Calculated properties

monoclinic Co5Zn (space group C2/m) by r2SCAN meta-GGA -> density of states at the Fermi level 0.60 per eV per atom
monoclinic KPuGeS3 (space group P21/m) by r²SCAN+rVV10 -> electron DOS effective mass 3.5 m_e, effective DOS N_c (T = 300 K) 1.6e+20 cm⁻³, splitting between the lowest CB and the next like-spin CB 0.00 eV, absolute energy difference between the majority- and minority-spin conduction band edges 0.03 eV, hole effective mass 15 m_e, DOS effective mass m*_DOS (holes) 10 m_e
C13H13N3OS (space group P21) by r²SCAN+rVV10 shifted to the HSE06 gap -> direct absorption onset at α = 1 μm⁻¹ 3.02 eV, theoretical absorption onset energy minus bandgap 0.02 eV, direct absorption onset at α = 10 μm⁻¹ 3.04 eV, direct optical absorption coefficient α at λ = 589 nm 0.00 per μm, ideal solar cell efficiency for a 0.5 μm thick absorber with direct absorption only 4.3 %
Tl3NpI2Br6 (space group C2/m), 237Np Mössbauer spectrum by r2SCAN meta-GGA -> Np isomer shift δ (vs. NpAl2) -1 mm/s
orthorhombic Na2Li3FeO4 (space group Pnnm) by r²SCAN+U -> occupation n_3d per Fe atom 5.8, normalized first moment of the occupied Fe 3d projected density of states about the VBM -4.84 eV, occupation n_2p per O atom 5.3, normalized first moment of the occupied O 2p projected density of states about the VBM -2.00 eV
PdAuZnAl (space group F-43m) by r2SCAN meta-GGA -> heat of formation -0.52 eV/atom
monoclinic PtTiF6 (space group C2/m) by r²SCAN+rVV10 -> electron band mass 2.50 m_e
triclinic Y7Cu3Te12 (space group P1) by r²SCAN+rVV10 -> energy above the convex hull 15 meV atom⁻¹, cohesive energy 4.65 eV/atom, calculated density 5.77 g/cm3, formation energy with SOC -1.329 eV/atom